formula  space group  case  functional  remark  computed band gap [eV]
Ti₆InBi  P6̄m2, no. 187  -  HSE06  -  0.00
InGaAl₂N₄  R3̄m, no. 166  -1% axial strain in the [0001] direction  LDA  -  1.88
Sc₆AlN₇  Immm, no. 71  -1.6% (001) biaxial strain  PBEsol  -  0.00
In₃GaNAs₃  Cm, no. 8  -  HSE06  -  0.00
Sc₃InN₄  I4/mmm, no. 139  external pressure of 1.5 GPa  PBEsol  -  0.48
Rh₅Ag  P4/mmm, no. 123  external pressure of 4 GPa  HSE06  -  0.00
Sr₂OS  R3̄m, no. 166  with the lattice vectors of Ba₂OS  optB88-vdW  -  2.28
BaYSe₂F  P4/mmm, no. 123  -2% (001) biaxial strain  GW (G₀W₀@r2SCAN)  -  2.94
Mg₂Se₃O  P2₁, no. 4  with the lattice vectors of Mg₂S₃O  HSE06  -  1.73
NaBiHf₂O₆  Imm2, no. 44  -  GW (G₀W₀@r2SCAN)  -  4.34
Mg₄ZnO₅  Immm, no. 71  external pressure of 2 GPa  MS2  -  3.58
ZrNbSi₂O₇  C2, no. 5  with the lattice vectors of ZrVSi₂O₇  HSE06  doubtful: a missing or small moment may come from starting with too little spin, or none  0.00
Cd₂SnSiSb₄  I4̄2m, no. 121  -  HSE06  -  0.00
H4SnNCl3  R3  -  DD-r2SCANH  -  4.66
HfTiMnPd  P4mm  -  r²SCAN  -  0.00
InSnSb  F4̄3m, no. 216  -  HISS+SOC  -  0.00